First-principles data

crystal	symmetry	case	theory	remark	result
clean Si(100) with a buckled-dimer p(2×2) reconstruction	-	reaction SiH2(NHtBu)2 → SiH2(NHtBu)* + NHtBu* (dissociative adsorption), 1.18 nm² cell	RPBE//r2SCAN+rVV10	r2SCAN+rVV10 missed its lab check on barriers; crowded by its periodic images	activation energy E$_a$ measured from the adsorbed state -0.17 eV; E$_{TS}$ relative to the separated reactants 0.24 eV; E$_a$ (reverse) 1.20 eV; overall ΔE‡ (greatest rise from any state to any that follows it) 0.40 eV
osmium	P6$_3$/mmc, No. 194	in tension along [10-10], other stresses relaxed	RPBE	not checked against measurements; in r2SCAN an instability sets in before the peak	engineering strain at the peak of the tensile stress–strain curve 16.2 %
Al2O3 on As-terminated In0.5Ga0.5As(001)	-	Al atom (bonded to 3 O at 1.82 to 1.90 Å and 2 Al at 2.66 to 2.83 Å; 1.2 Å from the defect's centre; 3.7 Å into the amorphous Al2O3 from the interface) at an O vacancy (charge 0; 2.8 Å into the amorphous Al2O3 from the interface) in a stack	r2SCAN ΔSCF on HSE06 geometries	atoms' shifts narrowly missed their lab check; one small model of the interface; the alloy is an ordered stand-in; without the defect, a final state kept from drawing electrons into an empty level; a final state kept from drawing electrons into an empty level; the frozen core made Al's shifts 12% off in test molecules; not converged with the cell's size	XPS binding-energy shift of Al 2p from the same atom's defect-free value -1.22 eV
α-cristobalite SiO2(101) with 4.9 single silanols per nm²	-	band of the O-C stretch of CH3 bonded to O (2 modes per cell) at the reacting site after the step O-H* + Si(nPr)(OMe)3 → O-Si(nPr)(OMe)2* + MeOH, 1.6 nm² cell	PBEsol	the product may have lower forms	⟨d⟩ of the stretching bonds 1.431 Å